Calculated properties

According to HSE06 hybrid DFT, In2HfN3 (indium hafnium nitride) [P-3m1] has a B0 of 166 GPa.
According to MACE-MPA-0 (machine-learned potential), CdGeIn2O6 [R3] has a B0 of 144 GPa.
According to Stillinger-Weber (force field), CdHg2Zn3Se6 (cadmium mercury zinc selenide) [P3m1] has a B0 of 60 GPa.
According to DFT (PBEsol), intermetallic MgZrIrTl [F-43m] has a B0 of 138 GPa.
At the PET-OMat-S (machine-learned potential) level, CdCuGe2P4 [I-4] shows a B0 of 72 GPa.
According to DFT (PBEsol), intermetallic Zr4AgCu [P4/mmm] has a B0 of 115 GPa.
At the HSE06 hybrid DFT level, SrMg6In2 [P4/mmm] shows a B0 of 36 GPa.
According to SevenNet-0 (machine-learned potential), Hf4ZnCu [P4/mmm] has a B0 of 106 GPa.
According to PET-OMAD-S (machine-learned potential), GeSi3VW [Cm] has a B0 of 187 GPa.
At the DFT (PBEsol) level, Ag3AuIn2La2Mg2 [C2] shows a B0 of 70 GPa.
At the PET-OMAD-S (machine-learned potential) level, intermetallic W2Ru3Ir3 [Amm2] shows a B0 of 337 GPa.
According to HSE06 hybrid DFT, TiCuB [Cmcm] has a B0 of 187 GPa.
At the DFT (PBEsol) level, CdIn2SnO6 [R3] shows a B0 of 157 GPa.
According to PET-OMat-S (machine-learned potential), GaAlAsSb [R3m] has a B0 of 52 GPa.
According to r2SCAN meta-GGA, ordered Sn0.2Si0.8C [I-4m2] has a B0 of 206 GPa.
According to SevenNet-l3i5+D3(BJ) (machine-learned potential), ScPdAs [F-43m] has a B0 of 129 GPa.
At the MACE-MPA-0 (machine-learned potential) level, Ag4S3 (silver sulfide) [I41/amd] shows a B0 of 48 GPa.
At the DFT (PBEsol) level, Mg2AuN (magnesium gold nitride) [R-3m] shows a B0 of 95 GPa.
At the MACE-MPA-0 (machine-learned potential) level, ordered In1.5Ga0.5S3 [R3] shows a B0 of 77 GPa.
At the DFT (PBEsol) level, YAgTe2 (yttrium silver telluride) [P2/m] shows a B0 of 40 GPa.
According to DFT (PBEsol), Sr2IrRhN2 (strontium iridium rhodium nitride) [Pmmm] has a B0 of 114 GPa.
According to PET-MAD-S 1.6 (machine-learned potential), intermetallic TiRhCu2 [P4/mmm] has a B0 of 167 GPa.
According to MACE-MPA-0 (machine-learned potential), CdCl2H2O2Sr [P3m1] has a B0 of 30 GPa.
At the PET-MAD-S 1.6 (machine-learned potential) level, intermetallic AuCu4Sn [F-43m] shows a B0 of 115 GPa.
At the r2SCAN meta-GGA level, MgAs2 (magnesium arsenide) [I4122] shows a B0 of 43 GPa.
At the MACE-MPA-0 (machine-learned potential) level, Li2TlInI4 [P2/m] shows a B0 of 16 GPa.
According to DFT (PBEsol), Ti2TaAu [Ama2] has a B0 of 178 GPa.
At the PET-MAD-S 1.6 (machine-learned potential) level, ordered Rb0.8Cs0.2H [R-3m] shows a B0 of 12 GPa.
According to DFT (PBEsol), InGa2Al2As5 (indium gallium aluminum arsenide) [R3m] has a B0 of 67 GPa.
At the PET-OMat-S (machine-learned potential) level, NbCr7 [I4/mmm] shows a B0 of 207 GPa.
At the PET-OMat-S (machine-learned potential) level, PdPt5Cu2 [I4/mmm] shows a B0 of 208 GPa.
According to DFT (PBEsol), Al5PAs3Sb [R3m] has a B0 of 70 GPa.